{"compound": "Co(0001) (clean surface)", "system": "surface Co atom (bonded to 9 Co, and to Cl of the adsorbate; level with the adsorbate-free surface's top heavy atom; one of 6 alike) beside reacted SOCl2 (split into S (on Co), O (on Co) and 2 × Cl (on Co)), coverage = 1.19/nm2", "method": "r2SCAN on r2SCAN+rVV10 geometries", "remark": "other products may be lower", "ground-state Bader charge of Co [e]": 0.13, "Bader atomic charge q(Co) in the core-hole final state, hole charge counted [e]": 0.00, "ground-state local spin moment of Co [μ_B]": 1.84, "Co atomic spin moment (core-hole state) [μ_B]": 0.53, "range (max − min) of Co 2p3/2 shifts over like atoms in the initial-state approximation [eV]": 0.05}
{"compound": "reaction Ir(EtCp)(chd)* → Ir(chd)* + (EtCp)* on Ir(111) precovered with 7.4 O per nm²", "system": "1.61 nm² cell, chd: 1,3-cyclohexadiene", "method": "harmonic transition-state theory on optB88-vdW//rev-vdW-DF2", "remark": "the same calculation in rev-vdW-DF2 missed its lab check on clean surfaces' barriers; includes a transfer of charge that depends on the cell, and is probably overstated; an adsorbed state may be short-lived; only an estimate, as no saddle converged; may be too fast, as any rise to the separated fragments isn't counted", "log10 k_fwd (s⁻¹) at 200 °C": 3.8, "log10 k_fwd (s⁻¹) at 300 °C": 5.1, "log10 k_fwd (s⁻¹) at 400 °C": 6.0}
{"compound": "GaAs(110), with one OH on each top Ga and one H on each top As", "system": "band of the O-H stretch of OH bonded to Ga (5 modes per cell) at the reacting site before the step O-H* + MoO2Cl2 → O-MoO2Cl* + HCl, 1.4 nm² cell", "method": "rev-vdW-DF2", "remark": "not checked against measurements", "IIR per cell (E ⊥ surface) [km/mol]": 44}
{"compound": "α-Al2O3", "space_group": "R-3c", "system": "Hf on Al's site next to Hf on Al's site, charge -1, spin 1/2, about Ci symmetry", "method": "DD-PBE0 on HSE06 geometries", "net unpaired spin on all aluminum atoms combined [electrons]": 0.04, "net unpaired spin on all hafnium atoms combined [electrons]": 0.63, "net unpaired spin on all oxygen atoms combined [electrons]": 0.33}
{"compound": "cubic BAs", "system": "Nb substitutional on B (Nb_B), chemical potentials referenced to the elemental phases", "method": "rev-vdW-DF2 with HSE06 band edges", "remark": "not checked against measurements", "formation energy with the Fermi level at midgap [eV]": 4.33, "equilibrium charge state for a mid-gap Fermi level [e]": 0.00}
{"compound": "a-InGaZnO4 (6.9 OH/nm²)", "system": "Zr atom (in C7H11NZr; bonded to N and 5 C, and to 3 O of the surface) of the adsorbed product of the step O-H* + O-Zr(C5H5)(NMe2)2* → (O)2Zr(C5H5)(NMe2)* + HNMe2 (earlier: ZrCp(NMe2)3 binds at O-H and loses NMe2 as HNMe2), coverage = 0.86/nm2", "method": "HSE06 ΔSCF on r2SCAN+rVV10 geometries", "remark": "not checked against measurements; one small patch, and a learned potential made the glass; the surface is metastable, as it has a lower form; the product may have lower forms; less sure for a transition metal in a compound", "Zr 3d5/2 chemical shift relative to Zr bonded to 3 N and 5 C in gaseous cyclopentadienyltris(dimethylamido)zirconium [eV]": 0.88}
{"compound": "isolated HfO2(111) slab of 5 cation planes constructed from the rhombohedral R3 phase", "system": "indexed on a 5.1 × 5.1 × 5.1 Å cell, with 2 × (O replaced by NH) on each face per 44 Å² cell, faces named by its polarization as cut", "method": "r2SCAN+rVV10", "remark": "not checked against measurements; the film left that phase as it relaxed, and what it became depends on the search", "distance between cation planes 1 and 2, counting from the positively polarised side [Å]": 2.916, "distance between cation planes 2 and 3, counting from the positively polarised side [Å]": 2.953, "distance between cation planes 3 and 4, counting from the positively polarised side [Å]": 2.953, "distance between cation planes 4 and 5, counting from the positively polarised side [Å]": 2.916}
{"compound": "Co(CO)2(ads) → Co(CO)(ads) + CO(ads) on mixed-terminated (Al/Co) CoAl(110)", "method": "harmonic transition-state theory on RPBE//rev-vdW-DF2", "remark": "a ligand is bound by another atom than usual; may include the slab's own magnetism", "log10 k_fwd (s⁻¹) at 200 °C": 7.0, "log10 k_fwd (s⁻¹) at 300 °C": 8.1, "log10 k_fwd (s⁻¹) at 400 °C": 8.8}
{"compound": "HfSiO4", "space_group": "I4_1/amd", "system": "B-La pair (B_Si–La_Hf), Cs-symmetric defect, net charge -1", "method": "HSE06 at r2SCAN's lattice", "average B–O bond length over 4 bonds to the defect B [Å]": 1.468}
{"compound": "monoclinic ZrO2", "space_group": "P2_1/c", "system": "N in an interstitial position (N_i), total magnetization (μB): 0 for q = +5, 1 for q = +4, metastable minimum for q = +5", "method": "r2SCAN meta-GGA", "remark": "one charge is never the lowest (negative U); an unsure charge correction; one charge would lose its carrier to a band; from an extrapolated curve; such values missed their lab check", "Franck–Condon energy EFC in final charge state +5, from the ground-state geometry of initial charge state +4 [eV]": 1.40, "Huang–Rhys factor on the q = +5 potential energy surface, starting from the q = +4 structure": 28}
{"compound": "(110)-oriented RuO2 with a clean surface", "system": "etch step *Ru + *OH + HBr(g) → *Ru-Br + H2O(g) (HBr turning OH into H2O; once the site has reacted with 1 HBr), in-plane supercell area: 1.18 nm2", "method": "RPBE//r2SCAN+rVV10", "remark": "not checked against measurements; its electronic state is in doubt; r2SCAN+rVV10's magnetism here may be an artefact", "energy of the separated products relative to the separated reactants [eV]": 0.39, "energy of reaction at the most favorable site found, from isolated reactants to desorbed products [eV]": -0.28, "ΔE_rxn (separated reactants → adsorbed products, before desorption) [eV]": -0.99}
{"compound": "an O vacancy with added F near the interface of orthorhombic Hf0.5Zr0.5O2(100) on amorphous SiO2", "system": "0.3 Å into the orthorhombic Hf0.5Zr0.5O2 from interface 2", "method": "HISS", "remark": "one site in one model; the defect moves or rebonds away from this site; includes a wider rearrangement of the stack; not checked against measurements", "fluorine binding energy (positive when bound, relative to the free atom) for a charge-conserving reaction at q = +1 [eV]": 6.36, "binding energy (positive if bound) relative to a free F atom (Fermi level at the VBM of orthorhombic Hf0.5Zr0.5O2) [eV]": 1.27, "binding energy (positive if bound) relative to a free F atom (Fermi level at mid-gap of orthorhombic Hf0.5Zr0.5O2) [eV]": 4.49, "binding energy (positive if bound) relative to a free F atom (Fermi level at the CBM of orthorhombic Hf0.5Zr0.5O2) [eV]": 3.03}
{"compound": "CH3 on Rh(111) with 1.3 hfac nm⁻² preadsorbed", "system": "1.57 nm² cell, hfac: hexafluoroacetylacetonate", "method": "rev-vdW-DF2", "remark": "this method missed its lab check on clean surfaces", "adsorption energy (negative values indicate binding) [eV]": -2.25}
{"compound": "a-InZnO (In:Zn = 1:3)", "system": "Zn atom (bonded to 4 O; 3.69 Å from the defect) at an O vacancy holding one H (charge +1; as H on metal; the missing O was bonded to 1 In and 3 Zn; nearest metals Zn at 1.7 Å, Zn at 2.2 Å, In at 2.2 Å, Zn at 2.5 Å and Zn at 3.2 Å)", "method": "r2SCAN meta-GGA", "remark": "such values missed their lab check; a learned potential made the glass", "⁶⁷Zn quadrupolar coupling constant C_Q [MHz]": 17.8, "asymmetry parameter of the nuclear quadrupole interaction": 0.39}
{"compound": "β-Si3N4(0001) (6.0 NH2, 6.0 NH per nm²) after NH2 → Cl exchange at 6.0 per nm²", "system": "one impact of a neutral 25 eV Ar atom, impinging normally, impact parameters 0.08 Å (H, 0.7 Å above the top) and 0.49 Å (N, 0.1 Å below the top), slab 0 K, at the peak-force instant for the projectile", "method": "RPBE on r2SCAN geometries", "remark": "not checked against measurements; one trajectory, not a mean", "potential energy V (zero for the slab at rest with the projectile far away) [eV]": 12.34}
{"compound": "a single W adatom on Cu(111) with Ga in a quarter of its top layer", "method": "r2SCAN+rVV10", "remark": "this method missed its lab check on metal adatoms; functionals disagree on its spin; the added element's arrangement is assumed", "adatom binding energy relative to the free atom (negative = bound) [eV]": -3.123}
{"compound": "zinc-blende InP", "space_group": "F-43m", "system": "Pd substitutional on In (Pd_In), total magnetic moment 2 μB for q = +1 and 3 μB for q = 0", "method": "r2SCAN + one-dimensional multiphonon theory with HSE06 coupling", "remark": "the same atoms are lower as another defect; the spin is unsure; from an extrapolated curve; such values missed their lab check badly, and real capture can be far faster", "σp(T = 300 K) for direct multiphonon capture of a hole at a defect of charge 0 [cm²]": 4.9e-14}
{"compound": "WC", "space_group": "P-6m2", "system": "vacancy-assisted Zn migration, substitutional on the W site, paired with V_W", "method": "optB86b-vdW on r2SCAN geometries", "remark": "the same calculation in r2SCAN missed its lab check", "Q at fixed vacancy concentration [eV]": 2.62}
{"compound": "H/Si(100)-(2×1) at 1 ML coverage (one H on each dimerized Si)", "system": "band of the bend of SiH bonded to three Si (10 modes per cell) at the reacting site before the step Si-H* + Hf(MeCp)2Me(OMe) → Si-Hf(MeCp)2(OMe)* + CH4, slab model with a cell area of 1.2 nm²", "method": "DFT (PBEsol)", "remark": "not checked against measurements; rough, from few k-points", "IR intensity per cell summed over both in-plane directions [km/mol]": 2900}
{"compound": "anatase cell of 16 TiO2 units with 3 Sb and 1 Li occupying Ti positions", "system": "most stable arrangement identified, C2 cell fully relaxed at 0 GPa", "method": "r2SCAN+rVV10", "remark": "not checked against measurements", "maximum O displacement from the ideal position [Å]": 0.20}
{"compound": "SiCl4(a) → SiCl3(a) + Cl(a) on Si-terminated Mo3Si(110) predosed to a coverage of 11.8 N atoms/nm²", "system": "periodic surface cell of 1.35 square nanometres", "method": "harmonic transition-state theory on RPBE//rev-vdW-DF2", "remark": "the surface itself rearranges; the layer rearranges into a lower form than its reference; the layer has a lower arrangement that the search missed; counts from the reactant's rearranged layer; may include a further rebuilding of the surface; the reactant is unbound in this method, so this means little", "log10 k_fwd (s⁻¹) at 200 °C": 4.9, "log10 k_fwd (s⁻¹) at 300 °C": 6.1, "log10 k_fwd (s⁻¹) at 400 °C": 7.0}
{"compound": "adsorbate-free rutile SnO2(110)", "system": "etch step *OH + *OH → *O + H2O(g) (H2O forming from OH and a neighbouring OH; once the site has reacted with 2 HBr), lateral cell size: 1.29 nm²", "method": "rev-vdW-DF2//r2SCAN+rVV10", "remark": "not checked against measurements; a higher saddle may lie on the way; includes a rearrangement after desorption; sensitive to the slab's thickness; the initial surface may have a lower form", "overall energy barrier (largest increase from any state to a subsequent one, including desorption) [eV]": 2.18}
{"compound": "a-GaZnO (Ga:Zn = 1:5)", "system": "O atom (bonded to 4 Zn at 1.96 to 2.13 Å), defect-free, melt-quenched sample 4", "method": "r2SCAN with semicore states", "remark": "such values missed their lab check; a learned potential made the glass", "¹⁷O quadrupole coupling C_Q (eQV_zz/h) [MHz]": 2.21}
{"compound": "Ge(111) surface with each topmost Ge atom bonded to one H atom", "system": "etch step (*Ge)GeI3 + H(g) → *Ge• + GeHI3(g) (H• breaking the last Ge-Ge back bond), lateral cell size: 1.25 nm²", "method": "HSE06-D3(BJ)//r2SCAN+rVV10", "remark": "not checked against measurements; other bonds change too", "E_rxn (non-interacting products minus non-interacting reactants) [eV]": -0.11, "ΔE (separated reactants → adsorbed products) [eV]": -0.90, "desorption energy of the gas-phase product [eV]": 0.79}